{"compound": "K₄ReO₄", "space_group": "C2/m, #12", "method": "r²SCAN shifted to the HSE06 gap", "refractive index at long wavelengths": 1.84, "electronic permittivity": 3.40, "refractive index at 589 nm": 1.87, "birefringence at long wavelengths": 0.128, "birefringence at 589 nm": 0.157, "onset of direct absorption at 1 per μm [eV]": 1.67}
{"compound": "BaPbF₆", "space_group": "R3̄, #148", "method": "r²SCAN shifted to the HSE06 gap", "refractive index at long wavelengths": 1.60, "electronic permittivity": 2.56, "refractive index at 589 nm": 1.62, "birefringence at long wavelengths": 0.050, "birefringence at 589 nm": 0.052, "Abbe number": 50}
{"compound": "K2V8O21", "space_group": "C2/m", "method": "r²SCAN shifted to the HSE06 gap", "refractive index at long wavelengths": 2.28, "electronic permittivity": 5.18, "refractive index at 589 nm": 2.44, "birefringence at long wavelengths": 0.158, "birefringence at 589 nm": 0.288, "onset of direct absorption at 1 per μm [eV]": 2.68}
{"compound": "Rb₂SnBr₆", "space_group": "I4/m, #87", "method": "r²SCAN+rVV10 shifted to the HSE06 gap", "refractive index at long wavelengths": 1.89, "electronic permittivity": 3.56, "refractive index at 589 nm": 1.96, "birefringence at long wavelengths": 0.002, "birefringence at 589 nm": 0.004, "onset of direct absorption at 1 per μm [eV]": 2.78}
{"compound": "K2MnPO3F4", "space_group": "P21/c", "method": "r²SCAN+U shifted to the HSE06 gap", "refractive index at long wavelengths": 1.49, "electronic permittivity": 2.23, "refractive index at 589 nm": 1.51, "birefringence at long wavelengths": 0.046, "birefringence at 589 nm": 0.051, "Abbe number": 50}
{"compound": "Rb3GaO3", "space_group": "C2/m", "method": "r²SCAN shifted to the HSE06 gap", "refractive index at long wavelengths": 1.70, "electronic permittivity": 2.88, "refractive index at 589 nm": 1.73, "birefringence at long wavelengths": 0.040, "birefringence at 589 nm": 0.044, "Abbe number": 34}
{"compound": "MgGe₃Br₈", "space_group": "R3̄m, #166", "method": "r²SCAN+rVV10 shifted to the HSE06 gap", "refractive index at long wavelengths": 2.29, "electronic permittivity": 5.23, "refractive index at 589 nm": 2.42, "birefringence at long wavelengths": 0.096, "birefringence at 589 nm": 0.115, "Abbe number": 13}
{"compound": "CsAgNpS₃", "space_group": "Cmcm, #63", "method": "r²SCAN+rVV10 shifted to the HSE06 gap", "refractive index at long wavelengths": 2.39, "electronic permittivity": 5.69, "refractive index at 589 nm": 2.79, "birefringence at long wavelengths": 0.307, "birefringence at 589 nm": 0.703, "onset of direct absorption at 1 per μm [eV]": 2.08}
{"compound": "Pb₃SnBr₈", "space_group": "R3̄m, #166", "method": "r²SCAN shifted to the HSE06 gap+SOC", "refractive index at long wavelengths": 2.26, "electronic permittivity": 5.11, "refractive index at 589 nm": 2.41, "birefringence at long wavelengths": 0.100, "birefringence at 589 nm": 0.121, "onset of direct absorption at 1 per μm [eV]": 2.92}
{"compound": "inverse trirutile Cr₂WO₆", "space_group": "P4₂/mnm, #136", "method": "r²SCAN+U shifted to the HSE06 gap", "refractive index at long wavelengths": 2.39, "electronic permittivity": 5.70, "refractive index at 589 nm": 2.51, "birefringence at long wavelengths": 0.114, "birefringence at 589 nm": 0.121, "Abbe number": 15}
{"compound": "Na4LiAt5", "space_group": "R-3m", "method": "r²SCAN+rVV10 shifted to the HSE06 gap", "refractive index at long wavelengths": 2.02, "electronic permittivity": 4.07, "refractive index at 589 nm": 2.10, "birefringence at long wavelengths": 0.001, "birefringence at 589 nm": 0.001, "Abbe number": 17}
{"compound": "Rb₂MoCl₆", "space_group": "R3̄m, #166", "method": "r²SCAN+U+rVV10 shifted to the HSE06 gap", "refractive index at long wavelengths": 1.93, "electronic permittivity": 3.74, "refractive index at 589 nm": 2.03, "onset of direct absorption at 1 per μm [eV]": 1.69, "calculated onset above band gap [eV]": 0.19, "onset of direct absorption at 10 per μm [eV]": 2.63}